First-principles data

[r2SCAN] intermetallic CuAl in P63/mmc, keeping the AgAl lattice: c-axis resistivity–mean free path product = 11.94 10⁻¹⁶ Ω m²
[PBEsol on HSE06 bands+SOC] Be1 Se1 Te1 Zn1 in R3m: hole mobility in the ab plane at 300 K = 316.5 cm2/V·s, μ_h,c (300 K) = 94.94 cm2/V·s, average hole mobility in the strained plane at 300 K = 316.5 cm2/V·s, μ_h (300 K, perpendicular to the strained plane) = 94.94 cm2/V·s
[PBEsol] intermetallic AlRhCu6 in P-6m2: c33 = 307.6 GPa, c44 = 50.18 GPa, ν_H = 0.349, aggregate compressional wave velocity V_P = 5.340 km s⁻¹, v_t (polycrystal) = 2.572 km s⁻¹, Debye temperature from elastic constants = 376.2 K
[PBEsol] intermetallic Y3ScNi4Bi4 in P-43m: v_t (polycrystal) = 2.493 km s⁻¹, Debye temperature from elastic constants = 297.4 K
[LDA] 4H-Ag in P63/mmc, at 2.5 GPa: electronic density of states near the Fermi level (within about 0.2 eV) = 0.265 states/eV per atom, Fermi-surface average of v_F = 13.78 10⁵ m/s
[CHGNet 0.3.0 (machine-learned potential)] hexagonal NbB2, under biaxial strain of +1% in the (11-20) plane: E_strain = 1.343 meV atom⁻¹, avg. in-plane stress (+ = tension) = 2.268 GPa
[r2SCAN] hexagonal WC in P-6m2, under biaxial strain of +0.75% in the (10-10) plane: electronic density of states near the Fermi level (within about 0.2 eV) = 0.126 states/eV per atom, Drude plasma energy ħω_p averaged over directions = 3.038 eV, orientationally averaged ρλ figure of merit = 29.75 10⁻¹⁶ Ω m², E_strain = 3.321 meV atom⁻¹, avg. in-plane stress (+ = tension) = 6.787 GPa
[PBEsol] intermetallic AgAl4 in I4/mmm: electronic density of states near the Fermi level (within about 0.2 eV) = 0.331 states/eV per atom, Drude plasma energy ħω_p averaged over directions = 9.099 eV, Drude ħω_p (ab-plane component) = 9.787 eV, c-axis Drude plasma frequency = 7.539 eV, orientationally averaged ρλ figure of merit = 7.424 10⁻¹⁶ Ω m², resistivity–mean free path product in the basal plane = 6.563 10⁻¹⁶ Ω m²
[PW91] lanthanum aluminum silicide LaAlSi in P-6m2, keeping the SrAlSi lattice (remark: doubtful): electronic density of states near the Fermi level (within about 0.2 eV) = 0.298 states/eV per atom
[PBEsol] intermetallic SrGa2 in P6/mmm (remark: without LO-TO splitting): maximum zone-center phonon frequency (no LO-TO splitting) = 224 cm-1
[PBEsol] YScInN3 in I4mm: m_e* = 0.27 m0
[PBEsol] Mg2ZnO3 in P-3m1: volume per atom = 9 Å³ per atom